Simulation summary

Experimentally, CaO (Fm-3m) has a band gap of 6.9 eV (rocksalt) and a smallest direct gap of 6.88 eV (NaCl structure, 2 K, at X). Calculations on lime (CaO) with QSGW with the vertex yield an E_g (QSGW with vertex corrections) of 7.31 eV and an E_g^dir (QSGW + vertex) of 7.74 eV.

Calculations on cubic ordered Rb0.5K0.5I [Fm-3m, No. 225] with QSGW with the vertex yield an E_g (QSGW with vertex corrections) of 5.90 eV and an E_g^dir (QSGW + vertex) of 6.25 eV.

With QSGW with the vertex, we obtain for tetragonal LaOCl [P4/nmm, No. 129] an E_g (QSGW with vertex corrections) of 7.01 eV and an E_g^dir (QSGW + vertex) of 7.01 eV.

Calculations on rhombohedral LiTlO2 [R-3m, No. 166] with QSGW with the vertex yield an E_g (QSGW with vertex corrections) of 2.81 eV and an E_g^dir (QSGW + vertex) of 2.97 eV.